{"formula": "caesium tellurite", "sg": "P-3", "xc": "r2SCAN meta-GGA", "bulk modulus [GPa]": 21}
{"formula": "Bi12WMo3Te2O36", "sg": "P1", "xc": "DFT (PBEsol)", "volume [Å³/atom]": 13}
{"formula": "InSbS4", "sg": "P2/m", "xc": "HSE06 hybrid DFT", "theoretical band gap [eV]": 1.1}
{"formula": "Cd3In", "sg": "Cmcm", "xc": "r2SCAN+rVV10", "density [g/cm³]": 8.23, "energy above competing phases [meV/atom]": 27, "cohesive energy [eV/atom]": 1.63, "states at Fermi level [per eV per atom]": 0.27}